Calculated properties

| Compound | Symmetry | System | Method | Result |
|---|---|---|---|---|
| LiBaSn | P6$_3$/mmc | - | r2SCAN meta-GGA | E$_f$ -0.55 eV/atom |
| Zr3TaC4 | Cmmm | - | r2SCAN meta-GGA | mass density 8.35 g cm⁻³; ΔE vs. competing phases 1 meV atom⁻¹; energy of cohesion 7.89 eV/atom; density of states at the Fermi energy 0.19 per eV per atom |
| As2S3 | R-3m | temperature: 600, bands: hse06, doping: 21 | Boltzmann transport at a constant relaxation time (r2SCAN's bands fitted to HSE06's, with spin-orbit coupling) | thermopower at 600 K for electron doping of 10²¹ cm⁻³ within the constant scattering time approximation -110 uV/K; electron conductivity effective mass at n = 10²¹ cm⁻³ and 600 K 0.72 m0; N$_v$*K* (n-type, n = 10²¹ cm⁻³, T = 600 K) 4.7; maximum n-type power factor at 600 K (τ = 10 fs) 47.4 μW/(cm K²); maximum n-type power factor along the best axis at 600 K (τ = 10 fs) 61.6 μW/(cm K²); peak σS² along the most favorable axis relative to σS² along the least favorable axis at equal n-type doping (600 K) 2.9 |
| KWO$_3$ | Pm-3m | spin-orbit: if heavy | the bands' velocities (r2SCAN, with PBEsol's spin-orbit correction) | plasma energy ħω_p calculated with r2SCAN, including any SOC shift 5.14 eV |